Simulation summary

formula & symmetry & case & method & remark & result \\
\hline
HgCdO2 & C2/m & N on O's site & r2SCAN with HSE06 band edges & The perfect crystal gains by a distortion that a defect or a carrier set off in another calculation, so it is probably unstable at 0 K, and these numbers are for the undistorted form & unpaired electron count at charge +1 2; unpaired electron count at charge 0 1; unpaired electron count at charge -1 0.00 \\
pyrite-type tin(IV) oxide & - & Sn_i & r2SCAN with HSE06 band edges & - & unpaired electron count at charge +4 0.00; unpaired electron count at charge +3 1; unpaired electron count at charge +2 0.00 \\
La2Si2O7 (lanthanum pyrosilicate) & P1 & Cl_O, at (0.64, 0.04, 0.01), Wyckoff 1a & r2SCAN with HSE06 band edges & further charges may be stable & unpaired electron count at charge +1 0.00; unpaired electron count at charge 0 1 \\
RhGeTe3 & R-3 & O_Te & r2SCAN+rVV10 with HSE06 band edges & - & unpaired electron count at charge 0 0.00; unpaired electron count at charge -1 1 \\
4H-carborundum & - & Co_Si, 2b site (1/3, 2/3, 0.25) & r2SCAN with HSE06 band edges & - & unpaired electron count at charge +1 0.00; unpaired electron count at charge 0 1; unpaired electron count at charge -1 2; unpaired electron count at charge -2 3 \\
SrGe2P2 & P42mc & v_P & r2SCAN with HSE06 band edges & - & unpaired electron count at charge +1 0.00; unpaired electron count at charge 0 1; unpaired electron count at charge -1 0.00 \\
4H-SnS2 & P63mc & Al on Sn's site & r2SCAN+rVV10 with HSE06 band edges & - & unpaired electron count at charge +1 0.00; unpaired electron count at charge 0 1; unpaired electron count at charge -1 0.00 \\
SnZnCu2Se3S & P1 & Sb_Sn & r2SCAN with HSE06 band edges & - & unpaired electron count at charge +1 0.00; unpaired electron count at charge 0 1 \\
Pt2PdMgO6 & Cmmm & Pd_Mg & r2SCAN with HSE06 band edges & - & unpaired electron count at charge +1 1; unpaired electron count at charge -1 1 \\
PrOBr (praseodymium oxide bromide) & P4/nmm & O_Br & r2SCAN+rVV10 with HSE06 band edges & - & unpaired electron count at charge +1 0.00; unpaired electron count at charge 0 1; unpaired electron count at charge -1 0.00 \\
SnHf3O8 & P2 & Al_Hf, 1c site (0.5, 0.5, 0) & r2SCAN with HSE06 band edges & - & unpaired electron count at charge +2 1; unpaired electron count at charge +1 0.00; unpaired electron count at charge 0 1; unpaired electron count at charge -1 0.00 \\
NaAlSiO4 & Pca21 & P on Si's site, site 4a at 0.03 0.44 0.62 & r2SCAN with HSE06 band edges & further charges may be stable & unpaired electron count at charge +1 0.00; unpaired electron count at charge 0 1 \\